BLaN2 (P-1) | r2SCAN | r²SCAN bandgap excluding SOC 2.47 eV
Ge2InMgSr (I-4m2) | r2SCAN | V_zz at the Ge nucleus -12.1 ×10²¹ V/m² | asymmetry parameter of the electric field gradient at Ge 0.63 | unsigned quadrupole coupling constant (QCC) of Ge 57.5 MHz | position of the highest-frequency peak in the germanium NQR spectrum 9.26 MHz
C2H12F6N6Zr (P-1) | r²SCAN+rVV10 | N–H nearest-neighbor distance 1.01 angstrom | C–N nearest-neighbor distance 1.33 angstrom | H–F nearest-neighbor distance 1.79 angstrom | Zr–F nearest-neighbor distance 2.01 angstrom
CuAsO4 (C2/m) | HSE06 | calculated band-gap energy 2.15 eV
AlGa9In2 (P4/mmm) | r2SCAN | bulk modulus 53 GPa
Ag2Au3S3 (C2) | r²SCAN+rVV10 | interband ε_2 at 0.5 eV 11 | interband ε_2 at 0.75 eV 3.7 | interband ε_2 at 1 eV 4.2 | interband ε_2 at 1.25 eV 4.5 | interband ε_2 at 1.5 eV 3.8 | interband ε_2 at 2 eV 3.2
F2Li3MnO2 (Cmmm) | r²SCAN+U shifted to the HSE06 gap | direct-transition absorption onset at α = 1 × 10⁴ cm⁻¹ 4.81 eV | calculated blueshift of the absorption onset from the bandgap 0.05 eV | direct-transition absorption onset at α = 10 × 10⁴ cm⁻¹ 5.51 eV | absorption coefficient at 589 nm from direct transitions 0.00 per μm | ideal PCE at 0.5 μm absorber thickness (direct transitions only) 0.0 %
MnTi (Pm-3m) | r2SCAN | color coordinate L* 73 | CIELAB a* (+ red, − green) 0.00 | CIE 1976 b* coordinate -3 | C*_ab 3